DFT (r2SCAN) predicts that Ca2CdO2Cl2 in C2/m has an enthalpy of formation of -2.45 eV atom⁻¹.

DFT (r2SCAN) gives Pr2Nd3PuN6 in C2/m, monoclinic an enthalpy of formation of -1.56 eV atom⁻¹.

DFT (r2SCAN) predicts that YScZr2P4 in P2/m has an enthalpy of formation of -1.65 eV atom⁻¹.

DFT (r2SCAN) gives Ba2PtAu3 in Pmm2 an enthalpy of formation of -0.79 eV atom⁻¹.